NScY2Zn (P4/mmm)
functional: PBEsol
remark: without LO-TO splitting
highest Γ-point phonon frequency: 472 cm⁻¹